a ThSb2(100) slab in #129 (thickness t = 4.4 Å) was studied in r²SCAN, where its γ_surf equals 0.80 J/m^2.
a cubic TiC(110) slab (thickness t = 6.1 Å) was studied in vdW-DF2 (remark: doubtful: it includes the strain energy of another functional's geometry), where its γ_surf equals 3.22 J/m^2. Measurements on TiC (Fm-3m) find a mean surface energy of 1.19 J/m² (face).
a ScTaC2(11-20) slab in #166 (thickness t = 4.8 Å) was studied in RPBE (remark: doubtful: it includes the strain energy of another functional's geometry), where its γ_surf equals 3.23 J/m^2.
Within PW91, the (001) surface of B20 NiSi in P213 (6.8 Å film) (remark: doubtful: it includes the strain energy of another functional's geometry) is found to have a γ_surf of 0.98 J/m^2.
Within GGA-PBE, a WMn2Sn(110) slab in #225 (thickness t = 6.5 Å) (remark: doubtful) is found to have a γ_surf of 2.01 J/m^2.
Within LDA, a NbNiSi(101) slab in #131 (thickness t = 13.2 Å) (remark: doubtful: it includes the strain energy of another functional's geometry) is found to have a γ_surf of 1.81 J/m^2.
Within rigid-ion Morse (force field), a rutile GeO2(100) slab in #136 (thickness t = 11.1 Å) is found to have a γ_surf of 2.10 J/m^2.
Within optB88-vdW, a RbRu2Ge2(010) slab in #70 (thickness t = 8.0 Å) (remark: doubtful: it includes the strain energy of another functional's geometry) is found to have a γ_surf of 1.30 J/m^2.
The (100) surface of GaAlN2 in Pmn21 (9.4 Å film) was studied in MACE-MPA-0 (machine-learned potential), where its γ_surf equals 1.81 J/m^2.
a PtPdSi(010) slab in #12 (thickness t = 3.9 Å) was studied in MACE-MPA-0 (machine-learned potential) (remark: doubtful), where its γ_surf equals 1.27 J/m^2.
a rutile SnO2(100) slab (thickness t = 4.8 Å) was studied in r²SCAN, where its γ_surf equals 1.47 J/m^2.
Within GGA-PBE, a cubic PdSe2(001) slab (thickness t = 9.4 Å) is found to have a γ_surf of 0.20 J/m^2.